Formula & System & Method & Remark & Substitutional C energy relative to the most stable C site there [eV] & Energy of interstitial C above the most favourable C configuration there [eV] \\
\hline
C diffusion along the coincidence interface of Mo(001) with TiN(001) & matched at 8:9 surface cells, rotated by 45°, TiN strained by -0.7% and -0.7% & DFT (PBEsol) & the same calculation in r2SCAN missed its lab check; an idealized interface & 1.61 & 0.00 \\
diffusion of C in bulk bcc Ta & - & RPBE & the same calculation in r2SCAN missed its lab check & 2.84 & 0.00 \\
C diffusion along the Σ5 (310)[001] symmetric tilt grain boundary in fcc Cu & - & RPBE & the same calculation in r2SCAN missed its lab check & 0.81 & 0.00 \\